[HSE06] antifluorite lithium oxide, Sb incorporated on the Li sublattice, 1 in 16: ⟨d_NN⟩ (dopant site, 4-fold coordination) = 2.305 Å, relative change in volume per atom = 18.54 %
[r2SCAN] InGa4AlP6 (C2), Sn substituting for In, 1 in 4 (remark: doubtful: the k-mesh, or the interpolation on it, may be too coarse): ⟨d_NN⟩ (dopant site, 4-fold coordination) = 2.507 Å
[PBEsol] Yb2FeS4 (I41/amd), Cu substituting for Fe, 1 in 4 (remark: doubtful: the run may have ended in a false, metastable or unconverged electronic or spin state): ⟨d_NN⟩ (dopant site, 4-fold coordination) = 2.304 Å, relative change in volume per atom = -0.541 %
[r2SCAN] Cu2ZnGeTe4 (I-4), P substituting for Cu (site 2 of 2), 1 in 8 (remark: doubtful: the k-mesh, or the interpolation on it, may be too coarse): ⟨d_NN⟩ (dopant site, 4-fold coordination) = 2.725 Å
[PBEsol] TlHgAsS3 (Cmce), Ag incorporated on the Hg sublattice, 1 in 4: ⟨d_NN⟩ (dopant site, 4-fold coordination) = 2.483 Å, relative change in volume per atom = -1.236 %
[r2SCAN] chalcopyrite CuInS2 (I-42d), Sb substituting for Cu, 1 in 8: ⟨d_NN⟩ (dopant site, 4-fold coordination) = 2.739 Å, relative change in volume per atom = 3.390 %
[r2SCAN] CuInTe2 (I-42d), Sb substituting for Cu, 1 in 8: ⟨d_NN⟩ (dopant site, 4-fold coordination) = 3.018 Å, relative change in volume per atom = 4.718 %
[r2SCAN] Nb2Si3C5 (P3m1), Sb substituting for Si (site 3 of 3), 16.7% Sb: ⟨d_NN⟩ (dopant site, 4-fold coordination) = 2.413 Å, relative change in volume per atom = 11.33 %